Simulation summary

With SevenNet-l3i5 (machine-learned potential), we obtain for BaMg2As2O8 in R-3 (at 6 gigapascals) a volume of 12 Å3/atom.
Calculations on dilithium peroxide in P4_2/mnm (at 6 gigapascals) with r2SCAN (remark: doubtful: two programs disagree under PBEsol) yield a lowest optical phonon frequency at Γ (imaginary shown as negative) of 49.75 cm^-1.
With GW (G0W0 from PBEsol), we obtain for K3InBr4 in I4/mmm ((001)-plane biaxial strain: +1.2%) a computed direct band gap of 3.927 eV.
Calculations on TiNbV4 in F-43m with PBEsol yield a Hill-averaged Poisson ratio of 0.446, a v_L (polycrystal) of 5.599 km s⁻¹, a transverse wave speed c_T in a polycrystalline solid of 1.749 km s⁻¹ and a θ_D from elastic constants of 243.2 K.
With optB86b-vdW, we obtain for Rh2In2Sn in P-3m1 a volume of 19 Å3/atom.
Calculations on Sr2CuZn in R3m with r2SCAN yield an E_form of -0.1 eV atom⁻¹.
Calculations on GaB3N4 in P-43m with HSE06 yield a ρ of 4.630 g/cm³, a mean nearest-neighbor separation of 1.644 Å, a lattice parameter along the a axis of 3.842 Å, a mean separation ⟨d⟩ between gallium and its 4 closest neighbors of 1.813 Å and a mean separation ⟨d⟩ between boron and its 4 closest neighbors of 1.620 Å.
With PBEsol, we obtain for Cu in Fm-3m (+1.5% biaxial strain in the (110) plane, other dimensions held) (remark: doubtful: two programs disagree under PBEsol) a strain energy E_s of 6.083 meV per atom.
Calculations on iron monoboride in P-6m2 ((11-20)-plane biaxial strain: +0.75%) with r2SCAN yield a density of electronic states g(E) within roughly 0.2 eV on either side of the Fermi level of 0.410 states/eV per atom, a Fermi velocity averaged over the Fermi surface of 3.879 10⁵ m/s, a strain energy E_s of 1.789 meV per atom and a mean in-plane normal stress in the tension-positive convention of 4.721 GPa.
With HISS, we obtain for RhZn2Al6 in P-62m a computed E_gap of 0.0 eV.
Calculations on Li4Sr3Sn2N6 in C2/m with HSE06 yield a ρ of 4.701 g/cm³, a mean nearest-neighbor separation of 2.127 Å, a lattice parameter along the a axis of 6.149 Å, a b lattice parameter of 10.83 Å, a c of 6.504 Å and a β (conventional cell) of 93.53 °.
Calculations on nickel orthovanadate in P-1 with r2SCAN yield a net magnetic moment μ of 0.3 μ_B/atom.
With PBEsol, we obtain for SrTiF6 in R-3m (-2.25% biaxial strain in the (0001) plane) a strain energy E_s of 6.086 meV per atom and a mean in-plane normal stress in the tension-positive convention of -3.650 GPa.
Calculations on As2SSe2 in R-3m with r2SCAN (remark: doubtful: it includes the strain energy of another functional's geometry) yield an E_form of -0.1 eV atom⁻¹.
Calculations on BaNiSn2Ge in I4mm with r2SCAN yield an E_form of -0.5 eV atom⁻¹.
Calculations on Na2MnSnSe4 in I-4 with PBEsol yield an E_form of -0.6 eV atom⁻¹.
With HSE06, we obtain for La2Ag2ZnHgGa4 in C222 a computed E_gap of 0.0 eV.
Calculations on Na3MnH6 in R-3 ((11-20)-plane biaxial strain: -3.6%) with HSE06 (remark: without LO-TO splitting) yield a highest-frequency Γ mode without LO–TO splitting of 1819 cm^-1.
Calculations on CsMgAgTe2 in Cmme with PBEsol yield a computed direct band gap of 2.269 eV.
Calculations on ZnSbP in I2_12_12_1 with r2SCAN (remark: without LO-TO splitting) yield a highest-frequency Γ mode without LO–TO splitting of 349 cm^-1.
Calculations on SrNiRuGe2 in I-4m2 with MACE-MPA-0 (machine-learned potential) yield a volume of 19 Å3/atom.
Calculations on RuCuZn2 in P4/mmm with vdW-DF3-opt1 yield a lowest optical phonon frequency at Γ (imaginary shown as negative) of 118.5 cm^-1.
Calculations on MgSc3Ru2 in P4/mmm with PET-OMat-S (machine-learned potential) (remark: without LO-TO splitting) yield a highest-frequency Γ mode without LO–TO splitting of 299 cm^-1.
Calculations on MgPd2Ag in Fm-3m with MVS yield a density of electronic states g(E) within roughly 0.2 eV on either side of the Fermi level of 0.198 states/eV per atom and a Fermi velocity averaged over the Fermi surface of 9.848 10⁵ m/s.
Calculations on SbTe2 in C2/m with r2SCAN+D3(BJ) yield a lowest optical phonon frequency at Γ (imaginary shown as negative) of 16.67 cm^-1.
With rev-vdW-DF2, we obtain for LiSeSbS in Pm an E_form of -0.7 eV atom⁻¹.
With r2SCAN, we obtain for LaZnSi in Imma an intrinsic resistivity at 300 K of 38 micro-ohm cm.
With MACE-MPA-0 (machine-learned potential), we obtain for ZrPd2Zn3 in P4mm (fixed TiPd2Zn3 cell) (remark: without LO-TO splitting) a highest-frequency Γ mode without LO–TO splitting of 203 cm^-1.
With LAK, we obtain for dimanganese nitride in P6_3/mmc (at 4 gigapascals) a density of electronic states g(E) within roughly 0.2 eV on either side of the Fermi level of 0.865 states/eV per atom.
With BEEF-vdW, we obtain for Na2ClBr in R-3m a computed direct band gap of 4.356 eV.
With HSE06, we obtain for Nb2W3Al in R-3m (remark: without LO-TO splitting) a highest-frequency Γ mode without LO–TO splitting of 487 cm^-1.
Calculations on Bi2O2Se in I4/mmm with r2SCAN yield a computed direct band gap of 1.785 eV.